crystal, space group, system, functional, volume [Å³/atom]
lanthanum gold silicide LaAu6Si2, P4/mmm, +0.8% biaxial strain in the (001) plane, r2SCAN, 18.8
hafnium zirconium vanadium selenide HfZrVSe6, P312, -, rev-vdW-DF2, 23.2
CSe2, P42/mnm, started as P42/mnm, HSE06+D3, 35.6
silver uranium oxide Ag2UO4, I4/mmm, -, revTPSS, 15.3
strontium lead selenide Sr5PbSe6, P-31m, -, PET-MAD-S 1.6 (machine-learned potential), 31.0
BaMgZn2 intermetallic, R3m, -1% uniaxial strain along [0001], HSE06, 28.2
RbKGeF6, P312, -, PBEsol, 19.1
molybdenum cobalt silicide MoCo5Si4, P4/mmm, -, MACE-MPA-0 (machine-learned potential), 10.9
Ir2Ni, P-3m1, -, PET-OMat-S (machine-learned potential), 13.5
Hf4O4TeS3, I4mm, I4mm order with 57% unlike pairs, rev-vdW-DF2, 16.5
zirconium vanadium oxide Zr3VO, Cmcm, spins alternating (001) planes, r2SCAN, 17.2
RbK3Ga4H4, Pm, -, SevenNet-0 (machine-learned potential), 23.5
NbCoNO, P4/nmm, -, HSE06, 9.1
MnPt5 intermetallic, Amm2, -, PET-OMat-S (machine-learned potential), 15.4
Ti4SnC2Se, P-6m2, -, PET-OMAD-S (machine-learned potential), 13.8
Ba3OsSb2O6, P-3m1, -, CHGNet 0.3.0 (machine-learned potential), 18.6